Relaxed structures from a DFT study of Mg on Al's site next to Zn on Al's site in Al2O3 (R-3c)

They can include metastable forms, forms that only their symmetry keeps from distorting, and reference structures, such as a clean host or a free molecule. Many lattices were held, and may come from another functional. Learned potentials proposed many of the starting structures, and made any amorphous part.

A supercell with the defect (74 Al, 1 Mg, 114 O and 1 Zn atoms, net moment 2 μB), relaxed in HSE06:
190
Lattice="4.7596 10.9917 -4.3321 7.1393 -9.6178 -4.3321 -11.8989 -1.374 -4.3321" pbc="T T T"
Al -0.002 -0.005 -11.077
Al -0.007 -2.748 -10.576
Al -2.379 1.374 -10.586
Al 2.386 1.37 -10.587
O 1.456 -0.001 -9.75
O -0.727 1.262 -9.751
O 1.65 2.857 -9.754
O -0.919 4.126 -9.755
O -3.11 -5.39 -9.743
O -0.924 -4.125 -9.742
O -3.11 -2.862 -9.737
O 1.649 -2.859 -9.747
O -0.727 -1.26 -9.744
O 4.031 -1.263 -9.743
O -3.3 0.001 -9.742
O 6.211 -0.001 -9.736
O 4.029 1.264 -9.736
O -3.105 2.86 -9.744
O -3.106 5.381 -9.748
Al -4.761 -5.491 -8.903
Al -0.001 -5.495 -8.906
Al -2.379 -1.374 -8.907
Al 2.383 -1.373 -8.91
Al 7.135 -1.38 -8.891
Al -4.755 2.748 -8.909
Al 4.761 2.747 -8.906
Al 0 2.751 -8.917
Al -2.37 6.864 -8.906
Al -4.762 -8.238 -8.414
Al -2.381 -4.124 -8.421
Al 2.375 -4.119 -8.425
Al -4.76 0 -8.42
Al 0.005 0.001 -8.431
Al 4.763 0.001 -8.422
Al 9.492 -0.005 -8.425
Al -2.38 4.129 -8.431
Al 2.382 4.115 -8.425
Al -4.733 8.25 -8.413
O -3.844 -9.626 -7.597
O -6.412 -8.353 -7.577
O -1.661 -8.35 -7.587
O -4.031 -6.757 -7.584
O 0.725 -6.748 -7.584
O -6.217 -5.494 -7.583
O -1.46 -5.498 -7.584
O 3.299 -5.489 -7.584
O -4.031 -4.232 -7.58
O 0.73 -4.231 -7.589
O 5.487 -4.227 -7.584
O -6.41 -2.637 -7.59
O -1.651 -2.635 -7.584
O 3.108 -2.636 -7.582
O 7.857 -2.648 -7.555
O -3.833 -1.368 -7.573
O 0.922 -1.373 -7.583
O 5.678 -1.374 -7.576
O 10.447 -1.378 -7.555
O -6.413 -0.11 -7.585
O -1.648 -0.112 -7.587
O 3.11 -0.115 -7.585
O 7.859 -0.116 -7.56
O -4.021 1.481 -7.572
O 0.735 1.49 -7.594
O 5.49 1.486 -7.574
O 10.248 1.485 -7.582
O -6.213 2.741 -7.579
O 3.304 2.742 -7.583
O -1.454 2.761 -7.603
O 8.053 2.764 -7.559
O -4.031 4.01 -7.584
O 0.728 4.013 -7.586
O 5.487 4.007 -7.578
O -6.407 5.594 -7.574
O -1.649 5.608 -7.584
O 3.108 5.568 -7.574
O -3.837 6.865 -7.581
O 0.92 6.875 -7.577
O -6.398 8.127 -7.578
O -1.662 8.128 -7.579
O -4.017 9.735 -7.557
Al -2.353 1.387 -6.775
Al 2.384 1.373 -6.754
Al -7.138 -6.867 -6.74
Al -2.381 -6.868 -6.737
Al 2.371 -6.864 -6.732
Al 0 -2.753 -6.747
Al 9.517 -2.752 -6.736
Al -4.763 -2.745 -6.735
Al 4.76 -2.744 -6.738
Al -7.138 1.368 -6.735
Al 7.139 1.374 -6.733
Al -4.756 5.496 -6.737
Al 0.005 5.507 -6.74
Al 4.756 5.492 -6.739
Al -2.369 9.626 -6.732
Al 2.391 -9.623 -6.25
Al -4.756 -5.491 -6.257
Al -0.003 -5.5 -6.264
Al 4.748 -5.489 -6.256
Al -7.141 -1.376 -6.261
Al -2.38 -1.385 -6.264
Al 2.385 -1.378 -6.267
Al 7.139 -1.376 -6.25
Al -9.523 2.743 -6.258
Al 4.763 2.746 -6.258
Al -4.767 2.751 -6.265
Al 0.01 2.769 -6.277
Al -2.378 6.88 -6.262
Al 2.391 6.877 -6.255
Al 7.14 6.865 -6.26
O -0.921 1.405 -5.469
O 3.999 -9.702 -5.362
O 1.648 -8.126 -5.413
O 6.337 -8.068 -5.431
O -0.922 -6.875 -5.421
O 3.824 -6.854 -5.41
O -3.106 -5.609 -5.416
O 1.645 -5.603 -5.416
O 6.405 -5.602 -5.42
O -5.483 -4.011 -5.415
O -0.723 -4.018 -5.441
O 4.028 -4.006 -5.417
O -8.03 -2.768 -5.421
O -3.301 -2.744 -5.412
O 1.458 -2.747 -5.417
O 6.213 -2.748 -5.411
O -10.115 -1.504 -5.38
O -5.5 -1.485 -5.44
O -0.73 -1.48 -5.424
O 4.029 -1.485 -5.418
O -7.859 0.119 -5.418
O -3.093 0.112 -5.389
O 1.662 0.117 -5.435
O 6.413 0.111 -5.408
O -10.455 1.358 -5.425
O -5.675 1.376 -5.415
O 3.841 1.371 -5.417
O -7.87 2.636 -5.416
O 1.656 2.638 -5.422
O 6.412 2.635 -5.408
O -3.11 2.668 -5.435
O -5.488 4.235 -5.417
O -0.728 4.243 -5.421
O 4.035 4.222 -5.407
O -3.305 5.508 -5.419
O 1.459 5.492 -5.414
O 6.221 5.489 -5.415
O 4.042 6.741 -5.403
O -0.732 6.758 -5.411
O 6.417 8.35 -5.417
O 3.826 9.53 -5.359
O 1.65 8.297 -5.342
Al 4.715 -8.243 -4.556
Al -2.37 -4.128 -4.565
Al 2.381 -4.123 -4.571
Al -9.499 0.006 -4.563
Al -4.793 -0.014 -4.55
Al 0.019 0.024 -4.632
Al 4.765 -0.004 -4.574
Al 2.38 4.124 -4.575
Al -2.375 4.164 -4.579
Al 4.793 8.202 -4.534
Al -2.441 1.484 -4.152
Al 2.37 -6.864 -4.088
Al -0.008 -2.781 -4.102
Al -4.77 -2.743 -4.09
Al 4.759 -2.748 -4.092
Al -7.145 1.386 -4.089
Al 2.403 1.376 -4.108
Al 0.007 5.501 -4.093
Al 4.759 5.48 -4.091
O -1.517 0.05 -3.459
O 0.933 -4.135 -3.253
O -1.607 -2.965 -3.28
O 3.11 -2.86 -3.25
O 0.749 -1.273 -3.302
O -4.16 -1.238 -3.281
O 3.3 0 -3.255
O -4.038 1.287 -3.255
O 0.7 1.296 -3.314
O -1.658 2.88 -3.263
O 0.92 4.121 -3.25
O 3.112 -5.383 -3.249
O -6.252 0.031 -3.239
O 3.106 2.855 -3.248
O 3.108 5.377 -3.245
Mg -2.425 -1.407 -2.449
Al 2.395 -1.377 -2.393
Al -0.012 2.76 -2.413
Zn 0.04 -0.013 -1.848
